Computed values

Within DFT (PBEsol), non-polar orthorhombic (Pbcn) Hf0.5Zr0.5O2 with Al on 6.25% of the cation sites and F on 3.12% of the anion sites (stress-free, one quasi-random Hf15Zr15Al2O62F2 cell) (remark: not checked against measurements) is found to have a short lattice constant of the pseudocubic cell of 4.923 Å, an intermediate pseudocubic lattice constant of 5.167 Å and a longest edge of the pseudocubic cell of 5.654 Å.

Within PW6B95-D3(BJ)//ωB97X-D3(BJ), the gas-phase reaction RhHF$_5$ + H$_2$ → RhH$_2$F$_4$ + HF (remark: the same calculation in ωB97M-V missed its lab check on transition metals' reaction enthalpies; a species has a lower, rearranged form; a species is a high-lying quartet, not what would really form) is found to have a ΔH of reaction at 298 K of -77.4 kJ mol⁻¹.

Ir in place of one Ti atom 5.1 Å below the Si/Ti-terminated Ti5Si3(0001) surface was studied in rev-vdW-DF2, where its z(Ir) − z(top atoms of clean surface) equals -5.10 Å, its Ir offset from the lattice site equals 0.19 Å, its distance between Ir and the closest Si atom equals 2.50 Å, its distance between Ir and the closest Ti atom equals 3.03 Å, its Bader charge on Ir equals -1.42 e and its maximum atomic displacement d$_{max}$ in the host equals 0.14 Å.

Within rev-vdW-DF2, the band of the O-H stretch of OH bonded to Hf (the lower in wavenumber of 2 such; one mode per cell) at the reacting site after the step O-HfCl2(OH)* + H2O → O-HfCl(OH)2* + HCl (earlier: HfCl4 binds at O-H and loses Cl as HCl, then H2O replaces the grafted group's Cl with OH, releasing HCl) on (101) surface of α-cristobalite SiO$_2$ with 4.9 Q³ silanols/nm² (computational cell 1.6 nm² in area) (remark: not checked against measurements; the product may have lower forms) is found to have an infrared intensity per cell for polarization perpendicular to the surface of 20 km/mol.

the gas-phase silylation Cu(dmap)2 + Si2H6 → Cu(SiH3)(dmap) + SiH3OCH(CH2N(CH3)2)(CH3) (dmap: 1-dimethylamino-2-propoxide) was studied in ωB97X-D3(BJ), where its ΔS‡(298 K, 1 bar) relative to separated reactants on the doublet surface equals -193.8 J/(mol K) and its ZPE contribution to ΔH‡ relative to the separated reactants on the doublet surface equals 10.7 kJ mol⁻¹.

Within DD-r2SCAN, Al-site Mn in rhombohedral perovskite lanthanum aluminum oxide (total spin moment of 4 μB in the 0 charge state and 5 μB in the -1 charge state) (remark: such values missed their lab check) is found to have a PL FWHM (0 K, hole capture, initial charge -1) of 0.58 eV.

A Ca–Ta defect pair (Ca$_\text{Hf}$–Ta$_\text{Hf}$) in monoclinic hafnium dioxide (charge -2, spin 1/2, about C1 symmetry, nucleus: Hf with 7 O at 2.05 to 2.24 Å, 3.41 Å from the atom with the most spin) was studied in HSE06 hybrid DFT (remark: hardly checked against measurements for such a metal; the isotropic part lacks core polarization), where its ¹⁷⁷Hf isotropic hyperfine parameter a$_{iso}$ equals 18.6 MHz and its dipolar ¹⁷⁷Hf hyperfine coupling constant T (A∥ = a$_{iso}$ + 2T) equals -0.32 MHz.

Within HSE06 hybrid DFT, an O vacancy near the interface of Al2O3 on In0.5Ga0.5As(110) (0.8 Å into the amorphous Al2O3 from interface 2, the lower (110) face of In0.5Ga0.5As against Al2O3, at a site bonded to 2 Al + 1 Ga) (remark: one site in one model) is found to have an integrated spin density in charge state 0 of 0.00 μB and a shortest Al–Ga separation across the vacancy, charge state 0 of 2.58 Å.

Vacancy-assisted Zr migration in vanadium(III) nitride (P$\bar{6}$m2) (substitutional on the V site, paired with a V vacancy, chemical potentials limited by the elemental phases or spontaneous vacancy formation, competing compounds neglected) was studied in PBEsol on r2SCAN geometries (remark: the same calculation in r2SCAN missed its lab check; a structure wasn't relaxed in its final electronic state; diffusion in real samples may be far faster), where its E$_a$ for diffusion, equilibrium c$_v$, V-rich equals 6.80 eV and its E$_a$ for diffusion, equilibrium c$_v$, N-rich equals 4.04 eV.

the gas-phase reaction Al(CH$_3$)$_3$ + CH$_3$SH → Al(CH$_3$S)(CH$_3$)$_2$ + CH$_4$ was studied in transition-state theory with Eckart tunneling on ωB97M-V//ωB97X-D3(BJ) (remark: this method missed its lab check on rates), where its log₁₀[k$_∞$(100 °C)/(cm³ molec⁻¹ s⁻¹)] equals -17.2, its log₁₀[k$_∞$(200 °C)/(cm³ molec⁻¹ s⁻¹)] equals -16.6, its log₁₀[k$_∞$(300 °C)/(cm³ molec⁻¹ s⁻¹)] equals -16.1 and its log₁₀[k$_∞$(400 °C)/(cm³ molec⁻¹ s⁻¹)] equals -15.7.

C bound to the Ni vacancy in nickel monosilicide (Pnma) (carbon with 4 Si and 1 Ni in its coordination shell) was studied in r2SCAN meta-GGA, where its minimum C-Si distance equals 1.89 Å, its minimum C-Ni distance equals 2.00 Å and its C offset from the closest perfect-lattice Ni position (a vacancy) equals 0.91 Å.

Within r2SCAN-D4//ωB97X-D3(BJ), the exchange reaction NbH$_3$F$_2$(g) + SiH$_4$(g) → NbH$_4$F(g) + SiH$_3$F(g) (remark: not checked against measurements; the saddle lies below the separated products) is found to have an activation enthalpy at 298 K relative to the separated reactants on the singlet surface of 84.2 kJ mol⁻¹.